With r2SCAN meta-GGA, we obtain for HfTi3Ir4Sn4 (P-43m) a net magnetic moment μ of 0.28 μ_B/atom.
Calculations on Sc5SbTe5 (C2/m) with r2SCAN+rVV10 yield a volume per atom of 27.0 Å³/atom.
Calculations on GeO6W2 (P2_1/c, No. 14) with r2SCAN+U yield a net magnetic moment μ of 0.00 μ_B/atom.
Calculations on AsAuBaSr (F-43m, No. 216) with r2SCAN+rVV10 yield a G of 25 GPa and an E of 64 GPa.
Calculations on Ge4Mo11Sc9Si12 (Pm, No. 6) with r2SCAN meta-GGA yield a volume per atom of 16.0 Å³/atom.
Calculations on BaCsSb (Pnma, No. 62) with r2SCAN meta-GGA yield a bulk elastic modulus of 18 GPa.
Experimentally, TlBiTe2 (R-3m) has a density of 8.06 g/cm³ (rhombohedral, experimental density). Calculations on TlBiTe2 (R-3m) with rev-vdW-DF2 yield a mass density of 7.89 g/cm3 and an energy relative to the most stable decomposition products of -35 meV/atom.
With r2SCAN meta-GGA, we obtain for PbIn2S4 (Pnma) a calculated E_gap of 1.73 eV.
With r2SCAN, from the optical spectrum, we obtain for SrNbO3 (I4/mcm) a plasma frequency ω_p of the free electrons of 4.69 eV.
Calculations on HfNNb4 (I4/mmm, No. 139) with r2SCAN meta-GGA yield a bulk elastic modulus of 195 GPa.
With r2SCAN+rVV10, we obtain for CsGaSnTe4 (P4/nbm, No. 125) a net magnetic moment μ of 0.00 μ_B/atom.
Calculations on NaBiMo2O6 (Fm-3m) with r2SCAN meta-GGA yield a transparency bandwidth above the lowest plasmon energy of 0.72 eV, a chroma in the L*a*b* color space of 22, a lightness L* of 88, an a* of -5, a CIELAB yellow-blue coordinate b* of 21 and a minimum principal-axis plasma energy ħω_p,min of 3.55 eV.
With r2SCAN meta-GGA, we obtain for CuNb2Zn5 (P4/mmm, No. 123) a volume per atom of 14.7 Å³/atom.
Calculations on ZnGeAsP (Cc) with r2SCAN meta-GGA yield a volume per atom of 21.2 Å³/atom.
With r2SCAN meta-GGA, we obtain for Al2Ca4Dy2NiO11 (Immm, No. 71) an E_f of -3.22 eV atom⁻¹.
With r2SCAN meta-GGA, we obtain for Ca2CuY (Cmcm, No. 63) an rms group velocity of electrons at the Fermi energy of 3.36 10⁵ m/s, a ħω_p,a of 2.98 eV, a Drude plasma frequency for E ∥ b of 2.83 eV and an unscreened plasma frequency along c of 3.68 eV.